Computed values

Task: estimate the HSE06 on r²SCAN geometries result for an O atom (neighbours Ga at 1.80 Å (which has 3 O), Zn at 2.08 Å (5 O), Zn at 2.13 Å (4 O); 2.07 Å from the defect) at an O vacancy (charge +1; the missing O was bonded to 1 In, 1 Ga and 2 Zn; nearest metals Ga at 1.6 Å, In at 2.1 Å, Zn at 2.2 Å, Zn at 2.9 Å and Zn at 2.9 Å) in In-Ga-Zn oxide (amorphous, 5:1:6 metal atomic ratio) (remark: not checked against measurements; a learned potential made the glass; it may ionize in a larger cell; this form is never the stable one in HSE06).
Answer: A_iso(¹⁷O) -42.4 MHz, ¹⁷O HFC tensor principal value of least magnitude -25.6 MHz, ¹⁷O hyperfine tensor eigenvalue of second-largest magnitude -26.2 MHz and largest-magnitude principal value of the ¹⁷O hyperfine tensor -75.5 MHz

Q: What does PBEsol give for a rutile cell of 8 TiO2 formula units with 2 Ti replaced with Ga and 1 O atom removed (most stable configuration found, (101)-oriented film pseudomorphic on SnO2, P1 symmetry) (remark: not checked against measurements; for one orientation of the dopants)?
A: The ΔE_strain relative to the unstrained structure is 98.8 meV per formula unit, the average in-plane stress σ_avg (> 0 for tension) is 9.7 GPa, the in-plane misfit strain from the basal lattice constant (tensile positive) is 3.81 % and the imposed in-plane lattice strain via the c-axis length (+ = tensile) is 8.21 %.

Q: What does r²SCAN+rVV10 give for the reaction O-H* + O-SiH2I* → (O)2SiH2* + HI (later ligand exchange; following O-H* + SiH2I2 → O-SiH2I* + HI; the grafted Si is bonded to one O of the surface) on amorphous SiO2 surface with an OH density of 4.1 nm⁻² (lateral cell area of 1.45 nm²) (remark: this method missed its lab check on barriers; one patch of a glass that a learned potential made)?
A: The E_a is 0.71 eV and the barrier for the back reaction of the adsorbed products is 0.80 eV.

Q: What does scalar-relativistic PBE0 give for an isolated pair of neutral Ne and Ga atoms (lowest electronic state found, relative to the separate atoms) (remark: not checked against measurements)?
A: The pair potential V(r) at r = 1.6 Å is 3.490 eV, the pair potential V(r) at r = 1.8 Å is 1.709 eV, the pair potential V(r) at r = 2 Å is 0.863 eV, the pair potential V(r) at r = 2.2 Å is 0.435 eV, the pair potential V(r) at r = 2.4 Å is 0.213 eV and the pair potential V(r) at r = 2.6 Å is 0.099 eV.

Task: estimate the r²SCAN ΔSCF on r²SCAN+rVV10 geometries result for a C atom (bonded to 2 C and O) of intact adsorbed hexafluoroacetylacetone (enol) on half-monolayer (2×1) phase of O in triply coordinated sites on Mo(110) (θ = 0.89 nm⁻²) (remark: its lab check passed, but had no case like this; at best metastable, as a reacted form is lower).
Answer: C 1s core-level binding energy relative to E_F (calibrated against one experimental peak) 285.93 eV

Task: estimate the TASK on r²SCAN geometries result for β-Ga2O3 (C2/m) with Sc on 4.17% of the Ga sites (1.6×10²¹ cm⁻³) (periodic array of neutral dopants, site beside 6 O, at the undoped r2SCAN lattice, site symmetry m, no spin-orbit coupling) (remark: the same calculation in HSE06 missed its lab check).
Answer: theoretical ΔE_g on doping (host-like band edges) 0.162 eV

Q: What does r²SCAN+rVV10 give for a wurtzite Al0.67Sc0.33N(0001) film sandwiched between two Al(111) electrodes under short-circuit boundary conditions (8 cation planes thick, ordered alloy with zigzag chains of the rarer cation, fcc Al strained to fit the film, abrupt single-domain model, with 1/3 N removed and 1/3 O added for each outermost cation at its top interface, polarized toward the top interface, at the interface that the polarization points away from) (remark: not checked against measurements; an electrode reconstructed)?
A: The distance between the film's outermost cation plane and the first electrode plane is 2.58 angstrom, the out-of-plane buckling of the electrode's atomic layer adjacent to the film is 0.88 angstrom, the net Bader charge on the half of the electrode adjacent to the interface is 5.47 e/nm², the average Bader charge of the film's outermost N atoms is -2.28 e and the max. height of film N above the film's terminating cation layer is 0.56 angstrom.

Task: estimate the r²SCAN+rVV10 result for the reaction O(surface) + Cl2(g) → 2 Cl(surface) + 1/2 O2(g) on initially bare amorphous HfO2, after replacing 5.0 O per nm² by 2 Cl each (1.20 nm² cell) (remark: not checked against measurements; a rebuilt layer, which a real surface needn't reach; one patch of a glass that a learned potential made).
Answer: mean energy change of the reaction on going from zero to this coverage -0.89 eV